DFT results

| Compound | Symmetry | System | Theory | Remark | Result |
|---|---|---|---|---|---|
| α-quartz SiO₂ | P3₂21 | C(Si)–C(Si) center, lowest-energy structure taken separately for each charge | HSE06 | depends on the cell's size; the pair may not be bound; not checked against measurements | relaxation volume (charge 0) -65.3 Å³; slope of the formation energy with tensile biaxial strain in the (001) plane (charge 0) 223 meV/%; slope of the formation energy with tensile strain under uniaxial stress along [100] (charge 0, minimum over orientations) 79 meV/%; slope of the formation energy with tensile strain under uniaxial stress along [100] (charge 0, maximum over orientations) 137 meV/% |
| amorphous indium-zinc oxide (5:1 In:Zn) | - | In atom (bonded to 6 O at 2.15 to 2.28 Å), defect-free, melt-quenched sample 4 | HSE06 on r2SCAN geometries | such values missed their lab check, which had only other elements; a learned potential made the glass | quadrupole coupling C_Q of ¹¹⁵In -75 MHz |
| surface reaction SiBrCl* → SiBr* + Cl* over ZrSi₂(021), Si-terminated, axes c < a < b | - | - | harmonic transition-state theory on rev-vdW-DF2 | this method missed its lab check on barriers; the saddle is mainly another motion than the bond's breaking | log10 of the forward rate constant in s⁻¹ (200 °C) 10.0; log10 of the forward rate constant in s⁻¹ (300 °C) 10.4; log10 of the forward rate constant in s⁻¹ (400 °C) 10.6; log10 of the backward rate constant in s⁻¹ (300 °C, per site at unit coverages) 2.9 |
| 4H-SiC | - | Rh(Si), 4H polytype, charge -1, spin 1, on the hexagonal site of Si, about Cs symmetry, nucleus: C with 4 Si at 1.87 to 1.89 Å, 4.77 Å from the atom with the most spin, mean of 2 alike | DD-PBE0 on HSE06 geometries | the ground state is unsure | isotropic ¹³C hyperfine coupling a 9.08 MHz; axial ¹³C hyperfine coupling b (A∥ = a + 2b) 0.81 MHz; net spin on the atom (in its Voronoi cell) 0.016 electrons |
| wurtzite AlN | P6₃mc | Be(Al)–Mg(Al) center, charge -1, spin 1/2, about Cs symmetry, nucleus: N with 4 Al at 1.88 to 1.90 Å, 2.92 Å from the atom with the most spin, mean of 2 alike | DD-PBE0 on HSE06 geometries | - | isotropic ¹⁴N hyperfine coupling a 1.52 MHz; axial ¹⁴N hyperfine coupling b (A∥ = a + 2b) 1.82 MHz; net spin on the atom (in its Voronoi cell) 0.030 electrons |
| amorphous In-Ga-Zn-O (In:Ga:Zn = 2:1:1) | - | Zn atom (bonded to 4 O; 3.54 Å from the defect) at an O vacancy (charge 0; the missing O was bonded to 3 In and 1 Zn; nearest metals Zn at 1.5 Å, In at 2.1 Å, In at 2.1 Å, In at 2.6 Å and In at 3.5 Å) | HSE06 on r2SCAN geometries | such values missed their lab check; a learned potential made the glass; it may ionize in a larger cell; the sign means little, as η is near 1 | quadrupole coupling C_Q of ⁶⁷Zn -15.5 MHz |
| amorphous indium-zinc oxide (1:3 In:Zn) | - | O atom (bonded to 4 Zn; 3.59 Å from the defect) at an O vacancy (charge 0; the missing O was bonded to 2 In and 2 Zn; nearest metals In at 1.5 Å, In at 2.0 Å, Zn at 2.5 Å, Zn at 2.9 Å and Zn at 3.0 Å) | HSE06 on r2SCAN geometries | such values missed their lab check; a learned potential made the glass; includes a lasting rearrangement of the glass | quadrupole coupling C_Q of ¹⁷O 2.03 MHz |
| vapor-phase conversion of HfF₄ to Hf(CH₃CH(CH₃)O)F₃ by protonolysis with CH₃CH(CH₃)OH (byproduct HF) | - | - | PW6B95-D3(BJ)//ωB97X-D3(BJ) | the same calculation in ωB97M-V missed its lab check on activation energies; the saddle lies below the separated products | activation enthalpy at 298 K (from separated reactants, singlet path) -11.4 kJ/mol |
| amorphous In-Ga-Zn-O (In:Ga:Zn = 3:2:1) | - | In atom (bonded to 5 O; 2.48 Å from the defect) at an O vacancy (charge 0; the missing O was bonded to 1 In, 1 Ga and 1 Zn; nearest metals Zn at 1.5 Å, Ga at 1.7 Å, In at 2.5 Å, In at 3.1 Å and Ga at 3.4 Å) | r²SCAN | such values missed their lab check, which had only other elements; a learned potential made the glass | quadrupole coupling C_Q of ¹¹⁵In 201 MHz; field-gradient asymmetry η 0.50 |
| wurtzite ZnO | P6₃mc | Ag(Zn)–Na(Zn) center, charge -1, spin 1/2, about Cs symmetry, nucleus: Zn with 4 O at 1.92 to 1.97 Å, 3.27 Å from the atom with the most spin, mean of 2 alike | HSE06 | sensitive to the k-mesh; the isotropic part lacks core polarization | isotropic ⁶⁷Zn hyperfine coupling a -7.13 MHz; axial ⁶⁷Zn hyperfine coupling b (A∥ = a + 2b) -0.72 MHz |
| amorphous In-Ga oxide (In:Ga = 2:1) | - | O atom (bonded to 4 In; 2.62 Å from the defect) at interstitial H (charge -1; as a hydroxyl; nearest metals In at 2.5 Å, In at 2.7 Å, In at 2.7 Å, In at 2.7 Å and In at 2.8 Å) | LAK on r2SCAN geometries | such values missed their lab check; a learned potential made the glass; metals trap two of the electrons, and in HSE06 such forms are almost never as stable as charge +1; includes a lasting rearrangement of the glass | quadrupole coupling C_Q of ¹⁷O 1.61 MHz |
| dissociation of adsorbed cyclo[C(CHCH₃)CHCHCHCH] into adsorbed cyclo[C(CHCH₂)CHCHCHCH] and adsorbed H on the Ni/Si-terminated NiSi(010) slab (axis convention b < a < c) | - | - | RPBE//rev-vdW-DF2 | not checked against measurements | reaction energy (each species adsorbed separately) 0.13 eV |
| SiO₂/Si₀.₅Ge₀.₅(001) strained to Si | - | interstitial H (charge -1; 2.0 Å into the amorphous SiO2 from the interface; nearest its centre are H at 0.0 Å, Si at 1.5 Å and O at 2.4 Å) in a stack | PBEsol on HSE06 geometries | atoms' shifts narrowly missed their lab check; one small model of the interface; the alloy is an ordered stand-in | initial-state Si 2p binding-energy shift caused by the defect (one atom 1.5 Å from the defect's centre) -0.83 eV; initial-state O 1s binding-energy shift caused by the defect (one atom 2.4 Å from the defect's centre) -0.75 eV; initial-state O 1s binding-energy shift caused by the defect (one atom 2.5 Å from the defect's centre, the lower in value of 2 sorts there) -0.47 eV; initial-state O 1s binding-energy shift caused by the defect (one atom 2.5 Å from the defect's centre, the higher in value of 2 sorts there) -0.41 eV; initial-state Si 2p binding-energy shift caused by the defect (one atom 2.6 Å from the defect's centre) -0.47 eV; initial-state O 1s binding-energy shift caused by the defect (one atom 2.6 Å from the defect's centre, the lower in value of 2 sorts there) -0.38 eV |
| anatase TiO₂:Nd (2 Nd replacing Ti, 1 O vacancy, 16-formula-unit cell) | - | lowest-energy arrangement found, stress-free relaxation, space group Pm, anatase axes a ≤ b, mechanically clamped single domain at 0 K | LDA | the same calculation in r2SCAN+rVV10 missed its lab check; the anatase cell is partly reconstructed; functionals give different space groups; the cell is polar, so this may be a frozen ferroelectric's response | permittivity between fields of ±1 MV/cm (along a) 67.4; polarization induced by 1 MV/cm (along a) 5.88 μC/cm²; energy density stored at 1 MV/cm (along a) 2.54 J/cm³ |
| O interstitial near the interfaces of HfO₂ on SiO₂ on Si(110) | - | 4.1 Å into the amorphous HfO2 from interface 3, the second interface of SiO2 with HfO2, bonded to 2 Hf + 1 O at charge 0, bonded to 3 Hf at charge -2 | r²SCAN | one site in one model; shallow levels aren't counted; the defect moves or rebonds away from this site; its depth differs with its charge | stable charge across the gap of Si -2 e |
| single Co adatom on the Ta(110) surface alloy with 25 at.% Ir in the outermost layer | - | - | PBEsol | not checked against measurements; the added element's arrangement is assumed | hopping diffusion barrier in the easiest direction 0.792 eV; barrier for exchange with a surface atom 0.638 eV |
| H_i near the interface of Al₀.₅Ga₀.₅N grown pseudomorphically on GaN(0001) | - | 0.1 Å into the Al0.5Ga0.5N from interface 2, the N face, (000-1), of GaN against Al0.5Ga0.5N, bonded to 1 Ga + 1 N at charge +1, bonded to 2 Al + 1 Ga at charge -1 | TASK | one site in one model; the same calculation in HSE06 missed its lab check | transition level above valence band of GaN (+1/-1) 2.24 eV |
| gas-phase dissociation La(allyl)3 → La(allyl)2 + allyl | - | - | ωB97M-V//ωB97X-D3(BJ) | not checked against measurements | bond dissociation energy at 0 K 3.10 eV |
| the reaction HCN* → CH* + N* on Si-terminated NbSi2(10-12) precovered with 2.0 N per nm² | - | 1.53 nm² cell | rev-vdW-DF2 | this method missed its lab check on clean surfaces' barriers; the surface itself rearranges; the search may have missed a lower arrangement of the layer | activation barrier from the adsorbed reactant 1.02 eV; reverse activation barrier from the separately adsorbed products 1.72 eV; energy of the transition state less that on the clean surface, both relative to the gas 0.16 eV |
| zincblende GaAs | F4̄3m | S(As)–Si(Ga) center, charge 0, C3v symmetry, local vibrational mode: the 2nd highest of 3, shared by the defect's S and Si, 2-fold degenerate | r²SCAN | - | isotope shift of the harmonic wavenumber (³⁴S in place of ³²S at the defect's S) -3.4 cm-1; isotope shift of the harmonic wavenumber (³⁰Si in place of ²⁸Si at the defect's Si) -6.2 cm-1 |
| amorphous In-Ga-Zn oxide (In:Ga:Zn = 1:3:2) | - | Zn atom (bonded to 4 O; 2.59 Å from the defect) at interstitial H (charge -1; as H on metal; nearest metals Zn at 1.8 Å, In at 2.0 Å, Zn at 2.6 Å, Ga at 2.8 Å and Ga at 2.9 Å) | r²SCAN | such values missed their lab check; a learned potential made the glass; usually not the lowest form at this charge | quadrupole coupling C_Q of ⁶⁷Zn -28.3 MHz; field-gradient asymmetry η 0.85 |
| monoclinic ZrO2 | P21/c | Ge on Zr's site next to a vacancy of O, charge -1, spin 1/2, on the O site with 3 Zr at a mean 2.09 Å, about C1 symmetry, nucleus: Ge with 2 O at 1.88 to 1.93 Å, part of the defect and with the most spin | DD-PBE0 on HSE06 geometries | the isotropic part lacks core polarization | isotropic ⁷³Ge hyperfine coupling a -247 MHz; axial ⁷³Ge hyperfine coupling b (A∥ = a + 2b) -23.1 MHz |
| amorphous Ga2O3 | - | Ga atom (bonded to 6 O; to 5 O without the defect; 2.58 Å from the defect) at interstitial H (charge -1; as a hydroxyl; nearest metals Ga at 2.4 Å, Ga at 2.4 Å, Ga at 2.6 Å, Ga at 2.6 Å and Ga at 2.6 Å) | r²SCAN | not checked against measurements; a learned potential made the glass; metals trap two of the electrons; includes a lasting rearrangement of the glass; without the cell's charged background, about 0.2 eV higher per unit of positive charge; with the core hole its sign may differ | initial-state Ga 1s binding-energy shift (relative to its element's mean in the defect-free film) -0.33 eV; initial-state Ga 1s binding-energy shift (relative to the same atom without the defect) 0.01 eV |
| hydroxylated rutile SnO₂(110), 4.7 OH_t and 4.7 OH_b per nm² | - | adsorbed product of the step OH* + HCOOH → O2CH* + H2O, surface coverage 0.78 nm⁻² | r2SCAN on r2SCAN+rVV10 geometries | the product may have lower forms | shift of the vacuum level by the adsorbate (relative to the adsorbate-free surface) 0.01 eV |
| one F atom on free-standing graphene with a 21.8° tilt boundary of pentagons and heptagons | - | - | rev-vdW-DF2 on r2SCAN+rVV10 geometries | r2SCAN+rVV10 missed the one such barrier measured; bonds of the sheet break open; partly strain, at r2SCAN+rVV10's lattice constant | energy relative to the free atom (at the transition state for passing through) 2.68 eV; energy relative to ½ F2 (at the transition state for passing through) 3.86 eV; energy relative to an adatom on the pristine sheet (at the transition state for passing through) 4.57 eV |
| amorphous Ga-Zn oxide (Ga:Zn = 1:5) | - | O atom (bonded to 2 Ga and 1 Zn; 3.75 Å from the defect) at an O vacancy (charge +2; the missing O was bonded to 1 Ga and 3 Zn; nearest metals Ga at 2.0 Å, Zn at 2.1 Å, Zn at 2.6 Å, Zn at 2.7 Å and Ga at 3.2 Å) | r²SCAN | not checked against measurements; a learned potential made the glass; without the cell's charged background, about 0.2 eV higher per unit of positive charge; with the core hole its sign may differ | initial-state O 1s binding-energy shift (relative to its element's mean in the defect-free film) 0.18 eV; initial-state O 1s binding-energy shift (relative to the same atom without the defect) 0.08 eV |
| bare buckled-dimer Ge(100)-p(2×2) surface | - | band of the rock of CH3 bonded to N (the 2nd highest in wavenumber of 3 such; 4 modes per cell) at the reacting site after the step Hf(NMe2)4 → Hf(NMe2)3* + NMe2*, A_cell = 1.3 nm² | r2SCAN+rVV10 | not checked against measurements; the product may have lower forms | infrared intensity (per cell, field normal to the surface) 6.9 km/mol |
| surface reaction BHOC(CF₃)(CHC(CF₃)(O))(ads) → hfac(ads) + BH(ads) on Ir(100) | - | hfac: hexafluoroacetylacetonate | harmonic transition-state theory on RPBE//rev-vdW-DF2 | - | log10 of the forward rate constant in s⁻¹ (200 °C) 6.3; log10 of the forward rate constant in s⁻¹ (300 °C) 7.4; log10 of the forward rate constant in s⁻¹ (400 °C) 8.2; log10 of the backward rate constant in s⁻¹ (300 °C, per site at unit coverages) 2.0 |
| rutile GeO₂ | P4₂/mnm | Gd atom occupying a Ge lattice site | HSE06 | - | distance from the Gd atom to its nearest neighbour, O (charge +1) 2.05 Å; displacement of the Gd atom from the lattice site (charge +1) 0.45 Å; distance from the Gd atom to its nearest neighbour, O (charge 0) 2.06 Å; displacement of the Gd atom from the lattice site (charge 0) 0.39 Å; distance from the Gd atom to its nearest neighbour, O (charge -1) 2.10 Å; displacement of the Gd atom from the lattice site (charge -1) 0.31 Å |
| Ni atom inserted into amorphous Al₃O₃N | - | charge state q = -1, lowest-energy site per supercell, averaged over supercells | r²SCAN | this method missed its lab check; a learned potential made the glass | distance from Ni to its nearest atom 1.98 Å |
| wurtzite Al₀.₆₇Sc₀.₃₃N(0001) capacitor with short-circuited Pt(111) electrodes | - | 8 cation planes thick, ordered alloy with zigzag chains of the rarer cation, fcc Pt strained to fit the film, single domain, with 1/3 F added for each outermost cation at its top interface, at the bottom electrode | TASK on r2SCAN+rVV10 geometries | the same calculation in r2SCAN+rVV10 missed its lab check; an interface reacted; includes any change in the interface's bonding | change in the electron barrier on polarization switching (pointing away from the electrode minus toward it) -0.48 eV |
| H-covered Si(110) surface | - | band of the bend of SiH bonded to Ge and two Si (2 modes per cell) at the reacting site after the step H* + H* → H2(g) (at two bonded surface atoms (Si-H and Ge-H)), A_cell = 1.3 nm² | PBEsol | not checked against measurements; the product may have lower forms | infrared intensity (per cell, field normal to the surface) 0.9 km/mol |